DFT results

HSE06-D3(BJ)//r2SCAN+rVV10 predicts that the reaction O-[C3H9Si]* + GaCl3 → O-GaCl2* + [C3H9Si]Cl at a full inhibitor layer of (dimethylamino)trimethylsilane (bound by SiMe3(NMe2) + H* → SiC3H9* + C2H7N; 2.5 per nm²) on amorphous HfO2 with 6.7 OH per nm² (1.19 nm² cell) (remark: not checked against measurements; one patch of a glass that a learned potential made) has a ΔETS (vs. separated reactants) of -0.04 eV, a transition-state energy relative to the adsorbed state of 2.03 eV, a final-state energy with products adsorbed, relative to reactants at infinite separation of -1.54 eV and an energy of the separated products relative to the separated reactants of -1.10 eV.